crystal, symmetry, case, theory, remark, result
HfZrO₄, Cmmm, platinum at the zirconium position, DFT-r2SCAN, this charge state isn't settled, QTAIM charge of the Pt atom with the defect in the -2 charge state 0.96 e
cubic MgZn₃Se₄, P4̄3m, "platinum at the magnesium position, an ordered alloy", DFT-r2SCAN, -, QTAIM charge of the Pt atom with the defect in the 0 charge state 0.10 e; QTAIM charge of the Pt atom with the defect in the -1 charge state -0.09 e; QTAIM charge of the Pt atom with the defect in the -2 charge state -0.34 e